Computed values

| crystal | symmetry | system | method | vacuum work function [eV] |
|---|---|---|---|---|
| Ga2Cu2ScCa(11-20) slab | #164 | 8.6 Å thick | PBEsol | 4.04 |
| Cu3Ni2Pt(010) slab | #8 | 7.8 Å thick | PBEsol | 4.74 |